First-principles data

PbV$_2$O$_6$ (lead metavanadate) in P-31m by r2SCAN meta-GGA → mean electron mass 2.04 m_e
Ca$_2$ZnSi$_2$O$_7$ in P-42$_1$m by r2SCAN meta-GGA → mean electron mass 0.49 m_e
HgTaO3 in P-31m by r2SCAN meta-GGA → mean electron mass 0.96 m_e
Sr$_2$ZrO$_4$ in Pbca by r2SCAN meta-GGA → mean electron mass 0.71 m_e
Zn$_2$HfTiN$_4$ in I-4 by r2SCAN meta-GGA → mean electron mass 0.76 m_e
BaZrN$_2$ in P4/nmm by r2SCAN meta-GGA → mean electron mass 0.34 m_e
LiZnF$_3$ in R3c by r2SCAN meta-GGA → mean electron mass 0.56 m_e
α-silver gallium oxide in R-3m by r2SCAN meta-GGA → mean electron mass 0.36 m_e
KCuO in Cmcm by r2SCAN meta-GGA → mean electron mass 1.39 m_e
NaAgSe in P4/nmm by r²SCAN+rVV10 → mean electron mass 0.13 m_e
TlCrS$_2$ in R3m by r2SCAN meta-GGA → mean electron mass 0.51 m_e
Ga$_3$BO$_6$ in Pna2$_1$ by r2SCAN meta-GGA → mean electron mass 0.35 m_e
Pb$_2$Si$_5$N$_8$ in Pmn2$_1$ by r2SCAN meta-GGA → mean electron mass 0.54 m_e
NbSe$_2$Br$_2$ in C2/m by r²SCAN+rVV10 → mean electron mass 0.87 m_e
ZnIn$_2$Se$_3$S in Amm2 by r2SCAN meta-GGA → mean electron mass 0.16 m_e
Ba$_3$Pb$_5$S$_8$ in R3m by r2SCAN meta-GGA → mean electron mass 0.41 m_e
LiPbSeBr in P4/nmm by r2SCAN meta-GGA → mean electron mass 0.24 m_e
TlSbS2 in R-3m by r²SCAN+rVV10 → mean electron mass 0.18 m_e
Na2Al2O(BO3)2 in P-3m1 by r2SCAN meta-GGA → mean electron mass 0.57 m_e
K2SrCdSb2 in Pmc21 by r²SCAN+rVV10 → mean electron mass 0.15 m_e
TlInCl$_2$ in Amm2 by r²SCAN+rVV10 → mean electron mass 0.37 m_e
Sn$_2$SeBr$_2$ in R-3m by r2SCAN meta-GGA → mean electron mass 0.30 m_e
InSnSbO$_6$ in P312 by r2SCAN meta-GGA → mean electron mass 0.20 m_e
LiBiTe$_2$ in I4$_1$/amd by r2SCAN meta-GGA → mean electron mass 0.09 m_e
BaMnAsF in P4/nmm by r²SCAN+rVV10 → mean electron mass 2.79 m_e
Na$_2$Cd$_3$O$_4$ in Cm by r2SCAN meta-GGA → mean electron mass 0.22 m_e
ZrBr2 in P63/mmc by r2SCAN meta-GGA → mean electron mass 0.65 m_e
Zn$_4$P$_2$Se in P4$_2$/nmc by r2SCAN meta-GGA → mean electron mass 0.30 m_e
CrSBr (chromium sulfide bromide) in Pmmn by r2SCAN meta-GGA → mean electron mass 0.72 m_e
PbNbNBr4 in C2 by r²SCAN+rVV10 → mean electron mass 0.95 m_e
VOBr$_2$ (vanadium oxydibromide) in Immm by r²SCAN+rVV10 → mean electron mass 0.80 m_e
K3Cu3P2 in R-3m by r²SCAN, without spin-orbit coupling → mean electron mass 0.45 m_e